First-principles data

[DFT-r2SCAN] Hf15TiZn4Ge4C8 (P3m1): lattice constant a = 6.535 Å, lattice constant c = 13.76 Å
[HSE06+D3(BJ)] SbTeI (C2/m), neutral Sb-on-I antisite, 36-atom cell, from the pure elements (remark: doubtful: it includes the strain energy of another functional's geometry): formation energy = 2.71 eV
[DFT-r2SCAN] Zr3PdCu2Al3 (P31m), neutral Zr(Al), 27-atom cell: mean outward shift of the defect site's first shell of neighbours = 0.063 Å, largest shift of a host atom = 0.126 Å
[DFT-HSE06] Pd8In, (110)-cut slab, about 12 Å thick ({100} on the underlying cubic axes), with Ni for the outermost Pd: calculated band gap = 0.00 eV
[HSE03] Hf4ZnGa (P4/mcc), (101) surface, 4.0 Å film: density of states within about 0.2 eV of the Fermi level = 0.889 states/eV per atom
[DFT-HSE06] TiMoSi4 (C2/m), (001) surface, 21.2 Å film: calculated band gap = 0.00 eV
[PBEsol+DMFT] ZrRhSb (F-43m): calculated band gap = 1.11 eV
[DFT (LDA)] Rb4NaAgLi2Te4 (I-42m): calculated band gap = 1.66 eV